First-principles data

PET-MAD-S 1.6 (machine-learned potential) run on MgAl2As2 (R-3m) finished: bulk elastic modulus = 66 GPa
DFT-PBEsol run on Li2HfWO6 (P4/m) finished: bulk elastic modulus = 146 GPa
DFT (r2SCAN) run on Sn2SeS3 (R-3m) finished: bulk elastic modulus = 43 GPa
SevenNet-0+D3(BJ) (machine-learned potential) run on GaAlAsSb (P3m1) finished: bulk elastic modulus = 56 GPa